We ran r2SCAN+rVV10 on Hf(NMe2)4 on the clean Ru(10-10) surface (coverage 1.09 per nm², intact) and found that its shortest bond from adsorbate Hf to surface Ru is 2.78 Å, its shortest bond from adsorbate N to surface Ru is 2.14 Å, its shortest bond from adsorbate H to surface Ru is 1.98 Å, its largest change in Hf-N bond length on adsorption is 0.233 Å, its largest change in C-H bond length on adsorption is 0.042 Å and its largest change in C-N bond length on adsorption is 0.026 Å.